Simulation summary

GGA-PBEsol predicts that a neutral Ti-on-Mo antisite (site 3 of 3) in TiMo3Ge7Si (space group Pm) (24-atom cell) has a N(E) within ~0.4 eV of E$_{F}$ of 0.470 states/eV per atom.
HSE gives a slab cut parallel to the (010) plane of O$_{4}$TiV (about 8 Å thick ({100} on the underlying tetragonal axes)) a net magnetic moment μ of 0.17 μB per atom.
r2SCAN-L gives a $\mathrm{Bi_{Pd}}$ center (4-fold site) in Pd$_{2}$Si (space group P31m) (1 in 18) a N(E) within ~0.4 eV of E$_{F}$ of 0.277 states/eV per atom.
r²SCAN gives ScZrTe (space group P4/nmm) a N(E) within ~0.4 eV of E$_{F}$ of 0.646 states/eV per atom.
rMGGAC gives BePb3S4 (space group P-43m) (remark: doubtful: so small a gap may close between the k-points) a lowest photon energy hν with α ≥ 10 μm⁻¹ of 1.882 eV, a spectral reflectance at 589 nm of 28.75 %, an index of refraction n for 589 nm light of 2.919, an extinction coefficient κ (λ = 589 nm) of 1.015, an index of refraction n for 193 nm light of 1.308 and an extinction coefficient κ (λ = 193 nm) of 1.732.
mBEEF predicts that TiIn3Al4N8 (space group P3m1) (remark: doubtful: it includes the strain energy of another functional's geometry) has a ΔE$_{f}$ of -0.86 eV per atom.
HSE predicts that the Br$_{3}$FeTl (010) surface (space group Pnma) (5.7 Å film) has a maximum site-projected spin moment of 3.692 μ_B.
GGA-PBEsol predicts that Al substituting for Li in Li2O (space group Fm-3m) (1 in 32) has a substitution energy of 4.61 eV.